Hf₃SnO₈ in P2, Pm_Hf defect, Wyckoff site 1c, atomic coordinates 0.5, 0.5, 0 / r²SCAN with HSE06 band edges / number of unpaired non-4f electrons (q = +3): 0.00 / number of unpaired non-4f electrons (q = 0): 1 / number of unpaired non-4f electrons (q = -1): 0.00
CdZnSe2 in I-42d, Se on Cd's site, in the growth that favours it most / r²SCAN+rVV10 with HSE06 band edges / formation energy with the Fermi level at midgap: 1.50 eV
FGT (Fe₃GeTe₂) in P6₃/mmc / r²SCAN+rVV10 / minimum iron–germanium bond distance d_min: 2.33 Å / Fe–Fe nearest-neighbor distance: 2.42 Å / minimum iron–tellurium bond distance d_min: 2.61 Å
Cd₂OSe in I4̄2d, Cd_Se defect / r²SCAN with HSE06 band edges / transition level ε(+2/+1) measured from the VBM: 0.80 eV / transition level ε(+2/+1) measured down from the CBM: 0.03 eV / transition level ε(+1/0) measured from the VBM: 0.83 eV / transition level ε(+1/0) measured down from the CBM: 0.01 eV
olivine-type Mg₂GeSe₄, Ge_Se defect, Wyckoff position 8d at (0.17, 0.52, 0.25) / r²SCAN with HSE06 band edges / transition level ε(+3/+2) measured from the VBM: 0.18 eV / transition level ε(+3/+2) measured down from the CBM: 2.24 eV / transition level ε(+2/0) measured from the VBM: 1.18 eV / transition level ε(+2/0) measured down from the CBM: 1.25 eV / transition level ε(0/-1) measured from the VBM: 1.95 eV / transition level ε(0/-1) measured down from the CBM: 0.48 eV
Na₃AlP₂ in Ibam, (010)-oriented surface, terminated by Na over P / r²SCAN / surface energy σ: 0.37 J/m²
zinc thioaluminate (ZnAl₂S₄) in I4̄, (110)-oriented surface, terminated by half a layer of AlS₂ over ZnAlS₂ / r²SCAN / averaged surface energy E_surf: 0.81 J/m² / E − E_VBM of occupied surface states: 1.17 eV / energy of the lowest unoccupied surface state below the CBM: 0.12 eV / mean tensile surface stress averaged over in-plane directions: 0.0 N/m
rhombohedral beta-copper(I) thiocyanate, (112̄0)-oriented surface, terminated by CuSCN over CuSCN, from the bulk band edges / r²SCAN / EA: 2.50 eV
Na2BeSiO4 in P21/c, N on O's site, site 4e at 0.44 0.17 0.93 / r²SCAN with HSE06 band edges (remark: further charges may be stable) / ZPL energy for electron capture by the 0 charge state: 3.42 eV / Franck–Condon relaxation energy on electron trapping by the 0 charge state: 1.34 eV / mean energy of the phonons coupled to electron capture by a center of charge 0: 97 meV / Huang–Rhys factor S (lower bound, electron capture, q = 0): 13.8 / classical nonradiative multiphonon (NMP) barrier for electron capture in charge state 0: 0.81 eV / Eem (radiative e⁻ capture, initial charge 0): 2.08 eV
polar orthorhombic hafnia in Pca2₁, (Ta_Hf + Mg_Hf) complex / HSE (remark: the host may rearrange around Mg_Hf–Ta_Hf(+1)) / transition level ε(+1/-1) measured from the VBM: 1.22 eV / transition level ε(+1/-1) measured down from the CBM: 4.87 eV
Zn(NO3)2·2H2O in P21/c, (100) surface, ending in O over H, from the bulk band edges / r²SCAN+rVV10 / EA: 4.09 eV
La₂MgNi₂ in P4/mbm, (110)-oriented surface, terminated by La over Ni / r²SCAN / work function: 2.93 eV